{"compound": "elemental silicon-I", "system": "Sc interstitial defect (Scᵢ), charge +2, spin 1/2, about C3v symmetry, nucleus: Si with 4 Si at 2.34 to 2.48 Å and 1 Sc at 2.83 Å, 2.83 Å from the atom with the most spin, mean of 3 alike", "method": "DD-PBE0 on HSE06 geometries", "net spin on the atom (in its Voronoi cell) [electrons]": 0.064}